Calculated properties

Crystal, Space group, Case, Functional, Remark, Result
YCaNaF6, "P3, trigonal", "neutral V_{F} (next to 1 Ca, 8 F, 1 Na and 2 Y), 27-atom cell", HSE06, -, mean radial shift ⟨Δr⟩ of the defect's first neighbours (negative if inward) -0.008 Å; maximum host-atom displacement 0.054 Å
Ga3PdSr2, "P-6m2, hexagonal", "neutral Ga_{Pd}, 24-atom cell", r²SCAN, -, mean radial shift ⟨Δr⟩ of the defect's first neighbours (negative if inward) 0.020 Å; maximum host-atom displacement 0.047 Å
AlPS4, "C2/m, monoclinic", "neutral V_{S} (3-fold site), 48-atom cell", r²SCAN+D3(BJ), doubtful: a label or description may not fit the structure that was computed, mean radial shift ⟨Δr⟩ of the defect's first neighbours (negative if inward) -0.400 Å
Hf6C3N2O, "P-1, triclinic", "neutral V_{Hf} (next to 3 C and 3 N), 36-atom cell", r²SCAN, -, mean radial shift ⟨Δr⟩ of the defect's first neighbours (negative if inward) 0.099 Å; maximum host-atom displacement 0.131 Å
Al2BeTe4, "I-4, tetragonal", "neutral V_{Al} (site 2 of 2), 35-atom cell", r²SCAN, -, mean radial shift ⟨Δr⟩ of the defect's first neighbours (negative if inward) -0.427 Å; maximum host-atom displacement 0.618 Å
Nb2Ta2SrO6, "P4/mmm, tetragonal", "neutral V_{O} (3-fold site), 33-atom cell", r²SCAN, -, mean radial shift ⟨Δr⟩ of the defect's first neighbours (negative if inward) -0.049 Å; maximum host-atom displacement 0.099 Å
AuAg4Ga, Amm2, "neutral Ag vacancy (site 3 of 4), 36-atom cell", r²SCAN, -, mean radial shift ⟨Δr⟩ of the defect's first neighbours (negative if inward) -0.060 Å; maximum host-atom displacement 0.216 Å
Co6Fe5Ge, "Immm, orthorhombic", "neutral V_{Fe} (site 1 of 3), 24-atom cell", r²SCAN, -, mean radial shift ⟨Δr⟩ of the defect's first neighbours (negative if inward) 0.024 Å; maximum host-atom displacement 0.051 Å
Zn3Mg2S3Te2, "R3m, rhombohedral", "neutral V_{S} (site 1 of 3), 30-atom cell", HSE06, -, mean radial shift ⟨Δr⟩ of the defect's first neighbours (negative if inward) -0.249 Å; maximum host-atom displacement 0.690 Å
CuNi9Si2, "P4/mmm, tetragonal", "neutral V_{Cu}, 48-atom cell", PBEsol, -, mean radial shift ⟨Δr⟩ of the defect's first neighbours (negative if inward) -0.039 Å; maximum host-atom displacement 0.042 Å
TlGeSbBr6, "P312, trigonal", "neutral V_{Br}, 27-atom cell", PBEsol, -, mean radial shift ⟨Δr⟩ of the defect's first neighbours (negative if inward) -0.234 Å; maximum host-atom displacement 0.398 Å
ZrFeCoGa, F-43m, "neutral Ga vacancy, 32-atom cell", PBEsol, -, mean radial shift ⟨Δr⟩ of the defect's first neighbours (negative if inward) 0.034 Å; maximum host-atom displacement 0.050 Å
Sr4LiB3N6, "Im-3m, cubic", "neutral V_{Sr}, 28-atom cell", r²SCAN, -, mean radial shift ⟨Δr⟩ of the defect's first neighbours (negative if inward) 0.112 Å; maximum host-atom displacement 0.627 Å
Sr3MgO, Pm-3m, "neutral O vacancy, 40-atom cell", r²SCAN, -, mean radial shift ⟨Δr⟩ of the defect's first neighbours (negative if inward) 0.175 Å; maximum host-atom displacement 0.175 Å
Al6WTi, "C2/m, monoclinic", "neutral V_{Al} (next to 8 Al, 3 Ti and 1 W), 24-atom cell", r²SCAN, -, mean radial shift ⟨Δr⟩ of the defect's first neighbours (negative if inward) -0.039 Å; maximum host-atom displacement 0.152 Å
Pd5La2Ge2, "P4/mmm, tetragonal", "neutral Pd_{Ge}, 36-atom cell", r²SCAN, -, mean radial shift ⟨Δr⟩ of the defect's first neighbours (negative if inward) 0.001 Å; maximum host-atom displacement 0.432 Å
In2CuLiSe4, "I-42m, tetragonal", "neutral V_{Se}, 32-atom cell", r²SCAN, -, mean radial shift ⟨Δr⟩ of the defect's first neighbours (negative if inward) -0.029 Å; maximum host-atom displacement 0.572 Å
CrSbSe, "P213, cubic", "neutral Se_{Cr}, 24-atom cell", r²SCAN, -, mean radial shift ⟨Δr⟩ of the defect's first neighbours (negative if inward) 0.193 Å; maximum host-atom displacement 0.203 Å
Nb3TiZr2N6, "P3m1, trigonal", "neutral Ti_{Nb} (site 2 of 3), 48-atom cell", r²SCAN, -, mean radial shift ⟨Δr⟩ of the defect's first neighbours (negative if inward) -0.014 Å; maximum host-atom displacement 0.030 Å
Ga3AuSc2, "P3m1, trigonal", "neutral Sc_{Au}, 36-atom cell", r²SCAN, -, mean radial shift ⟨Δr⟩ of the defect's first neighbours (negative if inward) 0.011 Å; maximum host-atom displacement 0.262 Å
Mg2SrBaSi2, "P4mm, tetragonal", "neutral Sr_{Mg}, 24-atom cell", r²SCAN, -, mean radial shift ⟨Δr⟩ of the defect's first neighbours (negative if inward) 0.153 Å; maximum host-atom displacement 0.168 Å
Mo4WTa3, "P4/mmm, tetragonal", "neutral Ta_{Mo} (8-fold site), 32-atom cell", r²SCAN, -, mean radial shift ⟨Δr⟩ of the defect's first neighbours (negative if inward) 0.029 Å; maximum host-atom displacement 0.029 Å
Hg2Cd3MgTe6, "P3m1, trigonal", "neutral V_{Te} (next to 4 Hg), 36-atom cell", r²SCAN, -, mean radial shift ⟨Δr⟩ of the defect's first neighbours (negative if inward) -0.107 Å; maximum host-atom displacement 2.292 Å
CdZn3S2Se2, Pm, "neutral Se vacancy (next to 4 Zn), 32-atom cell", HSE06, -, mean radial shift ⟨Δr⟩ of the defect's first neighbours (negative if inward) -0.195 Å; maximum host-atom displacement 0.656 Å